DFT results

Cs3NiF6 [P-1, no. 2] by PBE+U -> formation enthalpy -2.6 eV atom⁻¹
SnSiS4 [P3m1] by PBE+D3(BJ) -> formation enthalpy -0.6 eV atom⁻¹
ZrVSiGe [Pm, no. 6] by PET-MAD-S 1.6 (machine-learned potential) -> formation enthalpy -0.5 eV atom⁻¹
NiHI [P63/mmc] by r2SCAN (remark: doubtful: it includes the strain energy of another functional's geometry) -> formation enthalpy 0.0 eV atom⁻¹
Ba2Sn2Se3Te3 [P-6m2, no. 187] by PBE -> formation enthalpy -0.8 eV atom⁻¹
HoNiGa4 [Cmcm, no. 63] by PBE -> formation enthalpy -0.5 eV atom⁻¹
In2PAs [P3m1] by PBE -> formation enthalpy -0.2 eV atom⁻¹
ferroelectric LN [R3c, no. 161], initial structure: R3c by PBEsol -> formation enthalpy -2.7 eV atom⁻¹; vs experimental value: formation enthalpy = -1365.2 kJ/mol (hexagonal, 298 K)
Au2BC2 [I4/mmm, no. 139] by SevenNet-l3i5 (machine-learned potential) -> formation enthalpy 1.2 eV atom⁻¹
LaGaPb [P6_3/mmc, no. 194] by PBE -> formation enthalpy -0.5 eV atom⁻¹
Sr2TiNbO6 [P4/mmm, no. 123] by SCAN -> formation enthalpy -3.4 eV atom⁻¹
Cu4Co3Ni [P4/mmm] by MACE-MPA-0 (machine-learned potential) -> formation enthalpy 0.2 eV atom⁻¹
Ni6SbTe2 [I4mm, no. 107] by PET-OMat-S (machine-learned potential) -> formation enthalpy -0.2 eV atom⁻¹
tin(IV) sulfide [I-42d, no. 122] by r2SCAN+D3(BJ) -> formation enthalpy -0.5 eV atom⁻¹; vs experimental value: SnS2 (P-3m1): formation enthalpy = -154 kJ/mol (298 K)
ordered ZnSe0.5Te0.5 [Pmn2_1, no. 31] by PBEsol -> formation enthalpy -0.5 eV atom⁻¹
CsLiTa2O6 [P4/mmm, no. 123] by SevenNet-l3i5 (machine-learned potential) -> formation enthalpy -2.5 eV atom⁻¹